[GGA-PBE] Fe2Ni(0001) slab [P-3m1, no. 164], 7.4 Å thick layer: workfunction = 3.94 eV
[GGA-PBE] Sn3C2Ge(11-20) slab [P3m1, no. 156], 5.7 Å thick layer: workfunction = 4.17 eV